Computed values

[r²SCAN+rVV10] SiO₂ (amorphous, surface OH: 4.1 nm⁻²), gain peak (mostly the bend of OH bonded to Si) in the infrared difference spectrum (after less before, reacting groups only, field normal to the surface, 20 cm-1 line width) of the step O-H* + SiMe3(NEt2) → O-SiMe2(NEt2)* + CH4, supercell cross-section 1.5 nm² (remark: such values missed their lab check in r2SCAN+rVV10; one small patch, and a learned potential made the glass; the product may have lower forms): harmonic wavenumber = 1222 cm-1